Simulation summary

| Formula | Space group | Case | Functional | Remark | Electron effective mass [m_e] |
|---|---|---|---|---|---|
| TiSiO4 (titanium orthosilicate) | I4_1/a, no. 88 | [110] axis strained uniaxially by +4.5% | DFT (PBEsol) | doubtful | 3.67 |
| Sn3Br4I2 | P-3m1, no. 164 | -2% isotropic strain within the (0001) plane | r2SCAN+rVV10 | - | 0.50 |
| HfH2S2 | C2/m | - | rev-vdW-DF2 | doubtful | 0.57 |
| C24H14N2O2Te2 | P2_1/c, no. 14 | - | DFT (PBEsol) | doubtful | 4.21 |
| C8H18N2Se4 | C2/m | - | HSE06+D3(BJ) | - | 1.32 |
| WIn6O12 | R-3, no. 148 | +3.6% [0001] uniaxial strain, lateral dimensions fixed | r2SCAN meta-GGA | - | 0.25 |
| AgRbC2 | P4_2/mmc, no. 131 | - | mBJ | - | 0.51 |
| BiSrCs | P4/nmm, no. 129 | under 3 GPa | r2SCAN meta-GGA | - | 0.20 |
| C10H14N4NiO10 | P-1, no. 2 | - | rVV10 | doubtful | 6.13 |
| La2YIn3S6 | C2/m | - | HSE06 hybrid DFT | - | 0.72 |
| HfAg3NaTe4 | P-43m, no. 215 | [001] axis strained uniaxially by +1.6% | DFT-LDA | - | 0.41 |
| monoclinic scandium oxyfluoride | - | (001) in-plane biaxial strain of +2%, no out-of-plane cell relaxation | DFT-LDA | doubtful | 2.61 |
| HgF2 (mercury(II) fluoride) | Pnma, no. 62 | - | DFT-LDA | - | 0.22 |
| Li3NaK8P4 | Imm2, no. 44 | - | r2SCAN meta-GGA | - | 0.22 |
| Rb4NaLiB2P4 | Cm | - | WC | - | 0.62 |
| Ba2MnP2O8 | C2/m | +1.6% biaxial strain in the (001) plane | r2SCAN meta-GGA | - | 1.25 |
| FePSe | P21/c | -0.75% uniaxial strain along [001] | GAM | - | 2.12 |
| TlHgCsCl6 | P312, no. 149 | [11-20] axis strained uniaxially by +1% | AM05 | - | 0.89 |
| C7H5N3O6 | P-1 | - | HSE06+D3 | doubtful | 3.78 |
| α-krypton difluoride | - | under 0.5 GPa | rev-vdW-DF2 | - | 1.03 |
| WV2HfO10 | P4, no. 75 | under 10 GPa | DFT (PBEsol) | doubtful | 1.38 |
| Ga5Al3Se7S | P3m1 | - | r2SCAN meta-GGA | - | 0.28 |
| C4Se6 | P2_1/c, no. 14 | - | MGGAC | doubtful | 1.64 |
| SrYF5 | P4/mmm | - | DFT (PBEsol) | - | 0.80 |